DFT results

When rhombohedral Pd4Ag3Au [R-3m, rhombohedral] is calculated with RPA@r2SCAN, the enthalpy of formation is -0.10 eV atom⁻¹.

We ran PBEsol on hexagonal LaCuP [P63/mmc, hexagonal] (at the lattice parameters of LaRhP) and found that its Drude plasma energy ħω_p averaged over directions is 3.371 eV, its ab-plane unscreened plasma frequency is 3.782 eV, its ħω_p,c is 2.343 eV, its direction-averaged ρλ is 13.58 10⁻¹⁶ Ω m², its basal-plane ρλ is 11.50 10⁻¹⁶ Ω m² and its ρ × λ parallel to the c axis is 21.30 10⁻¹⁶ Ω m².